Simulation summary

[r2SCAN] triclinic FeNi15Zn4 (P-1) (remark: the magnetic order is undecided): maximum local moment m_max = 2.99 μ_B, μ0M = 0.65 T, absolute spin polarisation at the Fermi level = 68 %, min(E_non-FM) − EFM = 2 meV per magnetic atom
[r2SCAN] orthorhombic Pt6Cu3H(021) surface (Pmmn): γ_surf = 1.50 J/m²
[r2SCAN] tetragonal KRh2As2 (I4/mmm): ΔEf = -0.71 eV/atom
[r2SCAN] monoclinic ThHf2O6 (P21/c) (remark: without LO-TO splitting): maximum zone-center phonon frequency (no LO-TO splitting) = 750 cm⁻¹
[r2SCAN+rVV10] RhBi2 (P21/c), (100) surface: γ_surf = 0.96 J/m²
[r2SCAN] Ba3PtO4 (P-1): ΔEf = -2.33 eV/atom
[r2SCAN, against HSE06's band edges] trigonal Li2PbTe2 (P-3m1), H at an interstitial site (H_i): donor transition level below the conduction band minimum = 1.04 eV, acceptor level above the VBM = 1.11 eV, trap depth of the deepest defect level, relative to the nearest band edge = 1.04 eV, E_f(H_i⁺) at the VBM referenced to H2(g) = 0.93 eV
[optB86b-vdW] tetragonal Cs4Li3TaAs4 (I-42m): volume per atom = 29.0 Å^3/atom
[HSE06] rhombohedral Na2NbSbO6 (R-3): computed VBM–CBM gap = 4.36 eV
[r2SCAN] alpha-Na2MoO4(100) surface: IP = 6.70 eV
[r2SCAN] orthorhombic BaSc2Te4(100) surface (Pnma): IP = 4.22 eV
[r2SCAN] rhombohedral Li2HfTeO6 (R-3): volume per atom = 10.7 Å^3/atom
[r2SCAN] tetragonal Hf2NbSi2(221) surface (P4/mbm): γ_surf = 2.38 J/m²
[r2SCAN] rhombohedral CoMnSnF6(01-12) surface (R3) (remark: may be polar): γ_surf = 0.45 J/m²
[r2SCAN+rVV10] monoclinic ZrSn2O4 (P21/c): ΔEf = -2.41 eV/atom
[r2SCAN] pyrochlore Y2Hf2O7(110) surface (Fd-3m): γ_surf = 1.45 J/m²
[PBEsol] orthorhombic ZnSc11N12 (Cmmm): ΔEf = -1.84 eV/atom
[r2SCAN] orthorhombic ordered MgW0.5Mo0.5N2 (Pmmn): theoretical density = 8.25 g/cc, signed distance to the hull of all other phases (positive above) = -4 meV atom⁻¹, cohesive energy per atom = 5.60 eV/atom
[r2SCAN+rVV10] tetragonal Ca(O2)2 (I41/amd) (remark: the magnetic order is undecided): maximum local moment m_max = 0.36 μ_B, μ0M = 0.37 T, absolute spin polarisation at the Fermi level = 100 %, min(E_non-FM) − EFM = 0.0 meV per magnetic atom
[r2SCAN] tetragonal CuMnS2 (I-42d): computed VBM–CBM gap = 0.00 eV
[HSE06] orthorhombic K2Zn2ZrS5 (Cmcm): computed VBM–CBM gap = 1.56 eV
[learned potential, on a structure that it relaxed and DFT didn't] cubic Zr6Zn23Si(111) surface (Fm-3m): E_ads(Cl) from an ML potential on its own relaxed geometry without DFT relaxation = -2.68 eV, ML-potential ΔE_ads(OH) on the ML-relaxed, not DFT-relaxed, structure = -1.94 eV, MLIP adsorption energy of Cl relative to that of OH (MLIP-relaxed structure, no DFT relaxation) = -0.74 eV
[r2SCAN, against HSE06's band edges] CuAlI4 (I-4), interstitial H: donor transition level below the conduction band minimum = 2.61 eV, acceptor level above the VBM = 1.82 eV, trap depth of the deepest defect level, relative to the nearest band edge = 1.82 eV, defect formation energy of interstitial hydrogen in the +1 charge state for EF at the top of the valence band = 0.87 eV
[G0W0@r2SCAN, before the exciton] H8Si9C4O15F6 (P1): computed fundamental gap from G0W0 without electron–hole interaction = 7.93 eV